| compound | system | method | remark | result |
|---|---|---|---|---|
| non-crystalline In-Zn oxide of metal composition In:Zn = 2:1 | Zn atom (bonded to 4 O; 3.52 Å from the defect) at an O vacancy holding two H (charge +2; as one H on metal and a hydroxyl; the missing O was bonded to 4 In; nearest metals In at 1.9 Å, In at 2.4 Å, In at 2.5 Å, In at 2.9 Å and Zn at 3.5 Å) | r2SCAN meta-GGA | not checked against measurements; a learned potential made the glass; without the cell's charged background, about 0.2 eV higher per unit of positive charge; with the core hole its sign may differ | Zn 1s XPS binding energy shift (initial-state approximation) referenced to the mean of all Zn sites in the defect-free film -0.07 eV; Zn 1s binding energy shift in the initial-state approximation, relative to the same atom without the defect 0.03 eV |
| reaction Si2Cl6* → 2 SiCl3* on Ni-terminated δ-Ni2Si(100) (axes b < a < c) precovered with 3.8 Cl per nm² | A = 1.05 nm² | harmonic transition-state theory on r2SCAN+rVV10//rev-vdW-DF2 | the same calculation in rev-vdW-DF2 missed its lab check on clean surfaces' barriers; the layer rearranges into a higher form than its reference, and a lower one may exist; the barrier may be too high, as the path starts above the reactants' lowest state; the surface itself rearranges; only an estimate, as no saddle converged; may be too fast, as any rise to the separated fragments isn't counted | log10 of the forward rate constant in s⁻¹ at 200 °C 6.5; log10 of the forward rate constant in s⁻¹ at 300 °C 7.4; log10 of the forward rate constant in s⁻¹ at 400 °C 8.0 |